DFT results

formula  system  method  remark  result
interfacial diffusion of W at the Ru(0001)/TiN(111) coincidence interface with Ti-terminated TiN  matched at 16:13 surface cells, rotated by 13.9°, TiN strained by 0.3% and 0.3%  r²SCAN  this method missed its lab check; an idealized interface  energy of the substitutional W above the most stable state of W there 0.00 eV; energy of the pair of substitutional W and a vacancy on Ru sites above the most stable state of W there 1.69 eV
W diffusion along the coincidence interface of Ru(0001) with bcc Ta(110)  matched at 6:5 surface cells, rotated by 19.5°, Ta strained by 0.2% and -1.8%  GGA-PBEsol  the same calculation in r2SCAN missed its lab check; an idealized interface  energy of the substitutional W above the most stable state of W there 0.00 eV